Calculated properties

crystal	theory	Ir-H bond length within the adsorbate [Å]
IrH(PF3)3 adsorbed on the Al/Ir-terminated IrAl(110) surface	rev-vdW-DF2	1.90